Computed values

Task: estimate the ωB97M-V//r2SCAN+rVV10 result for MoF6 on fluorinated bixbyite In2O3(111) (3.4 bridging F/nm²) (intact molecule, surface coverage 0.56 nm^-2) (remark: not checked against measurements; at best metastable, as a reacted form is lower in r2SCAN+rVV10; a bond of the surface opens).
Answer: adsorption energy (negative if bound) -1.71 eV

Task: estimate the r2SCAN+rVV10 result for the band of the twist of CH2 bonded to C and N (the lower in wavenumber of 2 such; one mode per cell) at the reacting site after the step O-H* + SiMe3(NEt2) → O-SiMe2(NEt2)* + CH4 on amorphous SiO2 with a surface OH density of 4.1 nm⁻² (lateral cell size 1.5 nm²) (remark: such values missed their lab check in r2SCAN+rVV10; one small patch, and a learned potential made the glass; the product may have lower forms).
Answer: harmonic wavenumber 1331 cm-1 and harmonic wavenumber with D in place of H 992 cm-1